Calculated properties

According to r2SCAN, PdVS2 (R3m, no. 160) has a states at the Fermi level per eV per atom of its element (Pd 4d) of 0.61, a states at the Fermi level per eV per atom of its element (V 3d) of 0.90 and a states at the Fermi level per eV per atom of its element (S 3p) of 0.17. According to r2SCAN, NbFeCoIn (F-43m, no. 216) has a states at the Fermi level per eV per atom of its element (Nb 4d) of 0.38, a states at the Fermi level per eV per atom of its element (Fe 3d) of 0.50, a states at the Fermi level per eV per atom of its element (Co 3d) of 0.51, a states at the Fermi level per eV per atom of its element (In 5s) of 0.010 and a states at the Fermi level per eV per atom of its element (In 5p) of 0.15. At the r2SCAN level, Sc3Pd (Immm, no. 71) shows a states at the Fermi level per eV per atom of its element (Sc 3d) of 1.07 and a states at the Fermi level per eV per atom of its element (Pd 4d) of 0.18. At the r2SCAN level, ZrIn5 (Cm, no. 8) shows a states at the Fermi level per eV per atom of its element (Zr 4d) of 0.98, a states at the Fermi level per eV per atom of its element (In 5s) of 0.098 and a states at the Fermi level per eV per atom of its element (In 5p) of 0.26. At the r2SCAN+rVV10 level, LaYSb (I4/mmm, no. 139) shows a states at the Fermi level per eV per atom of its element (La 5d) of 0.97, a states at the Fermi level per eV per atom of its element (La 4f) of 0.12, a states at the Fermi level per eV per atom of its element (Y 4d) of 0.94, a states at the Fermi level per eV per atom of its element (Sb 5s) of 0.004 and a states at the Fermi level per eV per atom of its element (Sb 5p) of 0.052. At the r2SCAN level, Ta3NbFe2 (P4/mmm, no. 123) shows a states at the Fermi level per eV per atom of its element (Ta 5d) of 0.60, a states at the Fermi level per eV per atom of its element (Nb 4d) of 0.69 and a states at the Fermi level per eV per atom of its element (Fe 3d) of 0.50. According to r2SCAN, Sr2Ag4AuGa3 (P-4m2, no. 115) has a states at the Fermi level per eV per atom of its element (Sr 4d) of 0.46, a states at the Fermi level per eV per atom of its element (Ag 4d) of 0.069, a states at the Fermi level per eV per atom of its element (Au 5d) of 0.071, a states at the Fermi level per eV per atom of its element (Ga 4s) of 0.054 and a states at the Fermi level per eV per atom of its element (Ga 4p) of 0.77. At the r2SCAN level, ScHf2Zr5 (I4/mmm, no. 139) shows a states at the Fermi level per eV per atom of its element (Sc 3d) of 0.81, a states at the Fermi level per eV per atom of its element (Hf 5d) of 1.18 and a states at the Fermi level per eV per atom of its element (Zr 4d) of 1.28. According to r2SCAN+rVV10, SrLa2AlO (P4/mmm, no. 123) has a states at the Fermi level per eV per atom of its element (Sr 4d) of 0.35, a states at the Fermi level per eV per atom of its element (La 5d) of 0.69, a states at the Fermi level per eV per atom of its element (La 4f) of 0.068, a states at the Fermi level per eV per atom of its element (Al 3p) of 0.045 and a states at the Fermi level per eV per atom of its element (O 2p) of 0.013. According to r2SCAN, Nb2CoB2 (Cmmm) has a states at the Fermi level per eV per atom of its element (Nb 4d) of 0.52, a states at the Fermi level per eV per atom of its element (Co 3d) of 0.32 and a states at the Fermi level per eV per atom of its element (B 2p) of 0.057. According to r2SCAN+rVV10, LaYb3S6 (P21/m) has a states at the Fermi level per eV per atom of its element (La 5d) of 0.025, a states at the Fermi level per eV per atom of its element (La 4f) of 0.015, a states at the Fermi level per eV per atom of its element (Yb 5d) of 0.025, a states at the Fermi level per eV per atom of its element (Yb 4f) of 1.20 and a states at the Fermi level per eV per atom of its element (S 3p) of 0.16. At the r2SCAN level, La8Ge5Si (I-4) shows a states at the Fermi level per eV per atom of its element (La 5d) of 0.026, a states at the Fermi level per eV per atom of its element (La 4f) of 0.003, a states at the Fermi level per eV per atom of its element (Ge 4s) of 0.001, a states at the Fermi level per eV per atom of its element (Ge 4p) of 0.007 and a states at the Fermi level per eV per atom of its element (Si 3p) of 0.007. According to r2SCAN, BaAuGa3 (I4mm) has a states at the Fermi level per eV per atom of its element (Ba 5d) of 0.46, a states at the Fermi level per eV per atom of its element (Au 5d) of 0.089, a states at the Fermi level per eV per atom of its element (Ga 4s) of 0.059 and a states at the Fermi level per eV per atom of its element (Ga 4p) of 0.37. At the r2SCAN level, VPt6In (P4/mmm, no. 123) shows a states at the Fermi level per eV per atom of its element (V 3d) of 0.91, a states at the Fermi level per eV per atom of its element (Pt 5d) of 0.64, a states at the Fermi level per eV per atom of its element (In 5s) of 0.025 and a states at the Fermi level per eV per atom of its element (In 5p) of 0.099. At the r2SCAN level, YPd2Cu3 (P6/mmm, no. 191) shows a states at the Fermi level per eV per atom of its element (Y 4d) of 0.46, a states at the Fermi level per eV per atom of its element (Pd 4d) of 0.11 and a states at the Fermi level per eV per atom of its element (Cu 3d) of 0.096. At the r2SCAN level, Ru4Al13 (C2/m) shows a states at the Fermi level per eV per atom of its element (Ru 4d) of 0.36 and a states at the Fermi level per eV per atom of its element (Al 3p) of 0.13.